{"formula": "La4CoO8", "sg": "C2/c", "xc": "r2SCAN+U", "average volume of lanthanum atoms by Bader partitioning [Å³]": 17.9, "average volume of cobalt atoms by Bader partitioning [Å³]": 6.5, "average volume of oxygen atoms by Bader partitioning [Å³]": 12.9}
{"formula": "VNiRh2", "sg": "P4/mmm", "xc": "r2SCAN", "average volume of vanadium atoms by Bader partitioning [Å³]": 9.1, "average volume of nickel atoms by Bader partitioning [Å³]": 11.1, "average volume of rhodium atoms by Bader partitioning [Å³]": 15.3}
{"formula": "FeNi12Si3", "sg": "P4/mmm", "xc": "r2SCAN", "average volume of iron atoms by Bader partitioning [Å³]": 9.9, "average volume of nickel atoms by Bader partitioning [Å³]": 10.5, "average volume of silicon atoms by Bader partitioning [Å³]": 10.8}
{"formula": "RbPaI2Br8", "sg": "P-1", "xc": "r2SCAN+rVV10", "average volume of rubidium atoms by Bader partitioning [Å³]": 29.3, "average volume of protactinium atoms by Bader partitioning [Å³]": 18.9, "average volume of iodine atoms by Bader partitioning [Å³]": 44.1, "average volume of bromine atoms by Bader partitioning [Å³]": 38.3}
{"formula": "ordered Hf2.5Zr2.5Sb3", "sg": "Amm2", "xc": "r2SCAN", "average volume of hafnium atoms by Bader partitioning [Å³]": 17.0, "average volume of zirconium atoms by Bader partitioning [Å³]": 18.9, "average volume of antimony atoms by Bader partitioning [Å³]": 29.1}
{"formula": "RbSiH", "sg": "P2_1/m", "xc": "r2SCAN+rVV10", "average volume of rubidium atoms by Bader partitioning [Å³]": 30.1, "average volume of silicon atoms by Bader partitioning [Å³]": 30.1, "average volume of hydrogen atoms by Bader partitioning [Å³]": 10.6}
{"formula": "Na3AmF6", "sg": "P21/c", "xc": "r2SCAN", "average volume of sodium atoms by Bader partitioning [Å³]": 8.5, "average volume of americium atoms by Bader partitioning [Å³]": 18.5, "average volume of fluorine atoms by Bader partitioning [Å³]": 17.1}
{"formula": "La6Ni2Ir", "sg": "P2_1/c", "xc": "r2SCAN", "average volume of lanthanum atoms by Bader partitioning [Å³]": 30.5, "average volume of nickel atoms by Bader partitioning [Å³]": 28.4, "average volume of iridium atoms by Bader partitioning [Å³]": 32.0}
{"formula": "Ca2PaH8", "sg": "Immm", "xc": "r2SCAN", "average volume of calcium atoms by Bader partitioning [Å³]": 12.7, "average volume of protactinium atoms by Bader partitioning [Å³]": 18.9, "average volume of hydrogen atoms by Bader partitioning [Å³]": 8.5}
{"formula": "Ba3Ag4Al7", "sg": "C2/m", "xc": "r2SCAN", "average volume of barium atoms by Bader partitioning [Å³]": 28.1, "average volume of silver atoms by Bader partitioning [Å³]": 30.7, "average volume of aluminum atoms by Bader partitioning [Å³]": 19.8}
{"formula": "Y6PtSe2S3", "sg": "C2/m", "xc": "r2SCAN", "average volume of yttrium atoms by Bader partitioning [Å³]": 15.5, "average volume of platinum atoms by Bader partitioning [Å³]": 34.7, "average volume of selenium atoms by Bader partitioning [Å³]": 30.9, "average volume of sulfur atoms by Bader partitioning [Å³]": 28.0}
{"formula": "Sc5CuZn4", "sg": "P4/mmm", "xc": "r2SCAN", "average volume of scandium atoms by Bader partitioning [Å³]": 12.1, "average volume of copper atoms by Bader partitioning [Å³]": 23.3, "average volume of zinc atoms by Bader partitioning [Å³]": 24.4}